Simulation summary

BaTbCuS3 (space group Cmcm) by r²SCAN+rVV10 => mean atomic volume 22.9 Å^3/atom
TaCrRa$_2$O$_6$ (space group Fm$\bar{3}$m) by r²SCAN+U => mean atomic volume 13.6 Å^3/atom
Y$_4$CaSi$_3$O$_{13}$ (space group P6$_3$) by DFT-r2SCAN => mean atomic volume 12.2 Å^3/atom
CdBiO$_2$Br (space group P2$_1$/m) by DFT-r2SCAN => mean atomic volume 20.3 Å^3/atom